DFT results

Al₃PAs₂ (space group P3m1); PBEsol; hole effective mass mh* harmonically averaged over directions: 0.272 m_e; G_Hill: 41.65 GPa; Young's modulus (Voigt–Reuss–Hill average): 105.8 GPa; single-crystal elastic constant C11: 140.5 GPa; single-crystal elastic constant C12: 49.41 GPa
Ca2SnS3 (space group P-3m1); MVS; hole effective mass mh* harmonically averaged over directions: 0.538 m_e
ordered Mg₀.₅Hg₀.₅S (space group P3m1); v2-sregTM; hole effective mass mh* harmonically averaged over directions: 0.342 m_e
ordered Ga₀.₅Al₀.₅As₀.₇₅Sb₀.₂₅ (space group Cmm2); PBEsol; hole effective mass mh* harmonically averaged over directions: 0.122 m_e; G_Hill: 37.46 GPa; Young's modulus (Voigt–Reuss–Hill average): 94.28 GPa; ν_VRH: 0.259; empirically estimated Vickers hardness: 5.656 GPa
Be₃MgC₈ (space group Immm); r2SCAN+rVV10 (remark: doubtful); hole effective mass mh* harmonically averaged over directions: 1.935 m_e
WAlYO₆ (space group P312); r2SCAN; hole effective mass mh* harmonically averaged over directions: 1.815 m_e
ordered Mg₀.₅Hg₀.₅S₀.₂₅Se₀.₂₅Te₀.₅ (space group Cmm2); revTPSS; hole effective mass mh* harmonically averaged over directions: 0.199 m_e
Al₂GaIn₃Sb₆ (space group Pmm2); r2SCAN; hole effective mass mh* harmonically averaged over directions: 0.093 m_e; G_Hill: 27.15 GPa; Young's modulus (Voigt–Reuss–Hill average): 68.76 GPa; ν_VRH: 0.266; empirically estimated Vickers hardness: 4.100 GPa
MgZnCdSe2Te (space group Cm); optB88-vdW+U; hole effective mass mh* harmonically averaged over directions: 0.340 m_e
MgSeO (space group P2₁3); LDA; hole effective mass mh* harmonically averaged over directions: 1.232 m_e
strontium hexafluorogermanate (SrGeF₆) (space group Fm-3m); r2SCAN (remark: doubtful: two programs disagree under PBEsol); hole effective mass mh* harmonically averaged over directions: 6.630 m_e
BaZnOTe (space group P63mc); LDA; hole effective mass mh* harmonically averaged over directions: 0.316 m_e